Computed values

r2SCAN predicts that Ti3IrC2 [P63/mmc] has a total solar absorptance of a smooth, flat surface of 42 %, a −Re(ε)/Im(ε) at a wavelength of 633 nm of 0.24, a reflectance R at λ = 633 nm of 61 %, a luminous transmittance in daylight (10 nm film) of 24 %, a reflectivity difference ΔR between polarisations at λ = 633 nm of 5 points and an intermediate-to-maximum principal plasma frequency ratio of 1.
r2SCAN gives SnAl4Cu3Mg [I-4m2, tetragonal] a total solar absorptance of a smooth, flat surface of 32 %, a −Re(ε)/Im(ε) at a wavelength of 800 nm of 1.03, a reflectance R at λ = 800 nm of 69 %, a luminous transmittance in daylight (10 nm film) of 24 %, a reflectivity difference ΔR between polarisations at λ = 800 nm of 5 points and an intermediate-to-maximum principal plasma frequency ratio of 1.
r2SCAN gives Cd2Ca [Imma, orthorhombic] a total solar absorptance of a smooth, flat surface of 31 %, a −Re(ε)/Im(ε) at a wavelength of 350 nm of 0.42, a reflectance R at λ = 350 nm of 45 %, a luminous transmittance in daylight (10 nm film) of 32 %, a reflectivity difference ΔR between polarisations at λ = 350 nm of 19 points and an intermediate-to-maximum principal plasma frequency ratio of 0.99.
r2SCAN predicts that Ni2ScSi3 [I4/mmm, tetragonal] has a total solar absorptance of a smooth, flat surface of 46 %, a −Re(ε)/Im(ε) at a wavelength of 633 nm of 0.00, a reflectance R at λ = 633 nm of 51 %, a luminous transmittance in daylight (10 nm film) of 28 %, a reflectivity difference ΔR between polarisations at λ = 633 nm of 12 points and a mean imaginary relative permittivity ε″ due to interband transitions in the 800–2500 nm range of 28.5.
r2SCAN predicts that Sc6Ir7Al16 [Fm-3m] has a total solar absorptance of a smooth, flat surface of 48 %, a −Re(ε)/Im(ε) at a wavelength of 633 nm of 0.00, a reflectance R at λ = 633 nm of 45 %, a luminous transmittance in daylight (10 nm film) of 32 %, a reflectivity difference ΔR between polarisations at λ = 633 nm of 0 points and an intermediate-to-maximum principal plasma frequency ratio of 1.
r2SCAN gives RbAu2 [Fd-3m] a total solar absorptance of a smooth, flat surface of 40 %, a −Re(ε)/Im(ε) at a wavelength of 633 nm of 0.69, a reflectance R at λ = 633 nm of 55 %, a luminous transmittance in daylight (10 nm film) of 56 %, a reflectivity difference ΔR between polarisations at λ = 633 nm of 0 points and an intermediate-to-maximum principal plasma frequency ratio of 1.
r2SCAN gives Th3CSb [Cmcm, orthorhombic] a total solar absorptance of a smooth, flat surface of 44 %, a −Re(ε)/Im(ε) at a wavelength of 633 nm of 0.07, a reflectance R at λ = 633 nm of 55 % and a luminous transmittance T_lum at a film thickness of 10 nm of 30 %.
r2SCAN predicts that Ir2BaP2 [I4/mmm, tetragonal] has a total solar absorptance of a smooth, flat surface of 56 %, a −Re(ε)/Im(ε) at a wavelength of 800 nm of 0.00, a reflectance R at λ = 800 nm of 41 %, a luminous transmittance in daylight (10 nm film) of 40 %, a reflectivity difference ΔR between polarisations at λ = 800 nm of 2 points and an intermediate-to-maximum principal plasma frequency ratio of 1.
r2SCAN predicts that Pt9Ba2B6 [P6/mmm, hexagonal] has a total solar absorptance of a smooth, flat surface of 49 %, a −Re(ε)/Im(ε) at a wavelength of 800 nm of 0.54, a reflectance R at λ = 800 nm of 57 %, a luminous transmittance in daylight (10 nm film) of 52 %, a reflectivity difference ΔR between polarisations at λ = 800 nm of 46 points and an intermediate-to-maximum principal plasma frequency ratio of 1.
r2SCAN gives HfAlB4 [P6/mmm] a total solar absorptance of a smooth, flat surface of 48 %, a −Re(ε)/Im(ε) at a wavelength of 633 nm of 0.00, a reflectance R at λ = 633 nm of 46 %, a reflectivity difference ΔR between polarisations at λ = 633 nm of 12 points and an intermediate-to-maximum principal plasma frequency ratio of 0.97.
r2SCAN gives Na5CaRh2Ge2 [P4mm] a total solar absorptance of a smooth, flat surface of 39 %, a −Re(ε)/Im(ε) at a wavelength of 633 nm of 0.56, a reflectance R at λ = 633 nm of 55 %, a luminous transmittance in daylight (10 nm film) of 49 %, a reflectivity difference ΔR between polarisations at λ = 633 nm of 13 points and an intermediate-to-maximum principal plasma frequency ratio of 1.
r2SCAN predicts that NiSb2 [Pnnm] has a total solar absorptance of a smooth, flat surface of 39 %, a −Re(ε)/Im(ε) at a wavelength of 633 nm of 0.00, a reflectance R at λ = 633 nm of 62 %, a luminous transmittance in daylight (10 nm film) of 12 %, a reflectivity difference ΔR between polarisations at λ = 633 nm of 4 points and a mean imaginary relative permittivity ε″ due to interband transitions in the 800–2500 nm range of 23.9.
r2SCAN+rVV10 predicts that BaPd2Bi2 [P4/nmm] has a total solar absorptance of a smooth, flat surface of 43 %, a −Re(ε)/Im(ε) at a wavelength of 1550 nm of 0.84, a reflectance R at λ = 1550 nm of 79 % and a reflectivity difference ΔR between polarisations at λ = 1550 nm of 7 points.
r2SCAN gives Be5NiB2 [I4/mcm, tetragonal] a total solar absorptance of a smooth, flat surface of 34 %, a −Re(ε)/Im(ε) at a wavelength of 633 nm of 0.43, a reflectance R at λ = 633 nm of 60 %, a luminous transmittance in daylight (10 nm film) of 30 %, a reflectivity difference ΔR between polarisations at λ = 633 nm of 3 points and an intermediate-to-maximum principal plasma frequency ratio of 1.
r2SCAN gives Pd6Sr2B [Fm-3m, cubic] a total solar absorptance of a smooth, flat surface of 49 %, a −Re(ε)/Im(ε) at a wavelength of 633 nm of 0.03, a reflectance R at λ = 633 nm of 51 %, a luminous transmittance in daylight (10 nm film) of 31 %, a reflectivity difference ΔR between polarisations at λ = 633 nm of 0 points and an intermediate-to-maximum principal plasma frequency ratio of 1.
r2SCAN predicts that AlScB4 [Pbam, orthorhombic] has a total solar absorptance of a smooth, flat surface of 46 %, a −Re(ε)/Im(ε) at a wavelength of 555 nm of 0.00, a reflectance R at λ = 555 nm of 45 %, a luminous transmittance in daylight (10 nm film) of 38 %, a reflectivity difference ΔR between polarisations at λ = 555 nm of 21 points and an intermediate-to-maximum principal plasma frequency ratio of 0.61.
r2SCAN+rVV10 predicts that ScZnSi [P-6m2] has a total solar absorptance of a smooth, flat surface of 50 %, a −Re(ε)/Im(ε) at a wavelength of 633 nm of 0.00, a reflectance R at λ = 633 nm of 51 %, a luminous transmittance in daylight (10 nm film) of 26 % and a reflectivity difference ΔR between polarisations at λ = 633 nm of 17 points.
r2SCAN predicts that OsV3Hf2 [P63/mmc, hexagonal] has a total solar absorptance of a smooth, flat surface of 38 %, a −Re(ε)/Im(ε) at a wavelength of 450 nm of 0.06, a reflectance R at λ = 450 nm of 55 % and a reflectivity difference ΔR between polarisations at λ = 450 nm of 7 points.
r2SCAN predicts that IrYP [Pnma, orthorhombic] has a total solar absorptance of a smooth, flat surface of 55 %, a −Re(ε)/Im(ε) at a wavelength of 633 nm of 0.00, a reflectance R at λ = 633 nm of 46 %, a luminous transmittance in daylight (10 nm film) of 31 % and a reflectivity difference ΔR between polarisations at λ = 633 nm of 4 points.
r2SCAN gives Al2Ga [I4/mmm, tetragonal] a total solar absorptance of a smooth, flat surface of 9 %, a −Re(ε)/Im(ε) at a wavelength of 633 nm of 2.02, a reflectance R at λ = 633 nm of 90 %, a luminous transmittance in daylight (10 nm film) of 6 %, a reflectivity difference ΔR between polarisations at λ = 633 nm of 6 points and an intermediate-to-maximum principal plasma frequency ratio of 1.
r2SCAN gives BiBa2Sb2 [Immm, orthorhombic] a total solar absorptance of a smooth, flat surface of 54 %, a −Re(ε)/Im(ε) at a wavelength of 633 nm of 0.00, a reflectance R at λ = 633 nm of 47 %, a luminous transmittance in daylight (10 nm film) of 37 % and a reflectivity difference ΔR between polarisations at λ = 633 nm of 37 points.
r2SCAN predicts that InCa2 [Pnma, orthorhombic] has a total solar absorptance of a smooth, flat surface of 42 %, a −Re(ε)/Im(ε) at a wavelength of 350 nm of 0.27, a reflectance R at λ = 350 nm of 40 %, a luminous transmittance in daylight (10 nm film) of 32 %, a reflectivity difference ΔR between polarisations at λ = 350 nm of 7 points and an intermediate-to-maximum principal plasma frequency ratio of 0.91.
r2SCAN predicts that LiCu2Al [Fm-3m] has a total solar absorptance of a smooth, flat surface of 20 %, a −Re(ε)/Im(ε) at a wavelength of 250 nm of 0.66, a reflectance R at λ = 250 nm of 48 %, a luminous transmittance in daylight (10 nm film) of 56 %, a reflectivity difference ΔR between polarisations at λ = 250 nm of 0 points and an intermediate-to-maximum principal plasma frequency ratio of 1.
r2SCAN predicts that Mg2BaSi2 [I4/mmm, tetragonal] has a total solar absorptance of a smooth, flat surface of 55 %, a −Re(ε)/Im(ε) at a wavelength of 300 nm of 0.21, a reflectance R at λ = 300 nm of 52 %, a luminous transmittance in daylight (10 nm film) of 23 % and a reflectivity difference ΔR between polarisations at λ = 300 nm of 21 points.
r2SCAN predicts that In11Sr3 [Immm, orthorhombic] has a total solar absorptance of a smooth, flat surface of 31 %, a −Re(ε)/Im(ε) at a wavelength of 633 nm of 0.29, a reflectance R at λ = 633 nm of 64 %, a luminous transmittance in daylight (10 nm film) of 16 %, a reflectivity difference ΔR between polarisations at λ = 633 nm of 5 points and an intermediate-to-maximum principal plasma frequency ratio of 0.99.
r2SCAN+rVV10 gives SnBaGeH [P4/nmm, tetragonal] a total solar absorptance of a smooth, flat surface of 51 %, a −Re(ε)/Im(ε) at a wavelength of 633 nm of 0.00 and a reflectance R at λ = 633 nm of 39 %.
r2SCAN gives Rh5Ca2B4 [Fmmm, orthorhombic] a total solar absorptance of a smooth, flat surface of 48 %, a −Re(ε)/Im(ε) at a wavelength of 800 nm of 0.00, a reflectance R at λ = 800 nm of 55 %, a luminous transmittance in daylight (10 nm film) of 28 % and a reflectivity difference ΔR between polarisations at λ = 800 nm of 3 points.
r2SCAN+rVV10 predicts that PbBa2Sb2 [Immm, orthorhombic] has a total solar absorptance of a smooth, flat surface of 57 %, a −Re(ε)/Im(ε) at a wavelength of 1550 nm of 0.00, a reflectance R at λ = 1550 nm of 33 %, a luminous transmittance in daylight (10 nm film) of 38 %, a reflectivity difference ΔR between polarisations at λ = 1550 nm of 29 points and an intermediate-to-maximum principal plasma frequency ratio of 0.66.
r2SCAN predicts that Li2ZnGe3 [P3m1] has a total solar absorptance of a smooth, flat surface of 53 %, a −Re(ε)/Im(ε) at a wavelength of 250 nm of 0.93, a reflectance R at λ = 250 nm of 65 %, a luminous transmittance in daylight (10 nm film) of 15 %, a reflectivity difference ΔR between polarisations at λ = 250 nm of 2 points and an intermediate-to-maximum principal plasma frequency ratio of 1.
r2SCAN predicts that Sr2GaSiC6 [P-6m2] has a total solar absorptance of a smooth, flat surface of 50 %, a −Re(ε)/Im(ε) at a wavelength of 800 nm of 0.76, a reflectance R at λ = 800 nm of 56 %, a luminous transmittance in daylight (10 nm film) of 54 % and a reflectivity difference ΔR between polarisations at λ = 800 nm of 37 points.
r2SCAN gives Hf3CBi [Cmcm, orthorhombic] a total solar absorptance of a smooth, flat surface of 48 %, a −Re(ε)/Im(ε) at a wavelength of 633 nm of 0.00, a reflectance R at λ = 633 nm of 49 % and a luminous transmittance T_lum at a film thickness of 10 nm of 33 %.
r2SCAN predicts that Al5Ga3 [Cmmm, orthorhombic] has a total solar absorptance of a smooth, flat surface of 8 %, a −Re(ε)/Im(ε) at a wavelength of 633 nm of 2.64, a reflectance R at λ = 633 nm of 92 %, a luminous transmittance in daylight (10 nm film) of 7 %, a reflectivity difference ΔR between polarisations at λ = 633 nm of 4 points and an intermediate-to-maximum principal plasma frequency ratio of 0.98.